Computed values

formula  space group  theory  result
Sc4Pd2Al  R-3m  DFT-r2SCAN  shear modulus 23.6 GPa; Young's modulus E 64.9 GPa; Poisson's ratio σ 0.38; volumetric mass density 4.98 g/cm^3; bulk modulus of elasticity 86.7 GPa; universal anisotropy factor A_U 2.2
Cs2NiAuBr6  I4/mmm  r2SCAN+U+rVV10 shifted to the HSE06 gap  calculated absorption onset energy minus bandgap 0.65 eV; direct absorption edge (α = 10 μm⁻¹) 1.83 eV; direct absorption coefficient at 589 nm 28 per μm; ideal solar cell efficiency for a 0.5 μm thick absorber with direct absorption only 18.1 %